Simulation summary

* bare (0001)-oriented ruthenium surface, C atom (bonded to 2 O and C) of intact adsorbed tBuCOOH, adsorbate coverage of 0.99 per nm²: r²SCAN ΔSCF on r²SCAN+rVV10 geometries (remark: not checked against measurements) core-level C 1s binding-energy shift (relative to C bonded to 2 O and C in gaseous tBuCOOH, after adding the adsorbate-free surface's work function) -2.14 eV, initial-state part of the C 1s shift (relative to C bonded to 2 O and C in gaseous tBuCOOH, after adding the adsorbate-free surface's work function) 1.64 eV, final-state (screening) part of the C 1s shift (relative to C bonded to 2 O and C in gaseous tBuCOOH, after adding the adsorbate-free surface's work function) -3.78 eV
* bare C54-TiSi2(001), Cl atom (in Cl4Ta; bonded to Ta, and to Ti of the surface; Cl-Ta 2.43 Å, Cl-surface Ti 2.43 Å; one of 2 alike) of reacted TaCl5 (split into Cl4Ta (on Si and Ti) and Cl (on Ti)), coverage 0.64 per nm²: r²SCAN on r²SCAN+rVV10 geometries (remark: the thin slab distorts; the surface is metastable, as it has a lower form; other products may be lower) atoms-in-molecules (AIM) charge on Cl in the ground state -0.64 e, Bader charge of Cl with the core hole (hole charge included) -0.06 e, adsorbate Bader electron gain in the core-hole state (overstates charge transfer) 0.67